Calculated properties

DFT (r2SCAN) predicts that InMnVF6 (P312) (-2.4% uniaxial strain along [11-20]) has a highest spin moment of any atom of 4.607 μ_B and a uniaxial stress (tension positive) of -0.594 GPa.

hybrid DFT (HSE06) gives the magnesium cadmium telluride MgCdTe$_{2}$ (Amm2) (+3% strain along the [010] axis, no transverse cell relaxation) a strong-absorption onset (α = 10 μm⁻¹) of 3.138 eV, a R(589 nm) of 20.40 %, a real refractive index (589 nm) of 2.647, an extinction coefficient at 589 nm of 0.021, a real refractive index (193 nm) of 2.304 and an extinction coefficient at 193 nm of 2.205.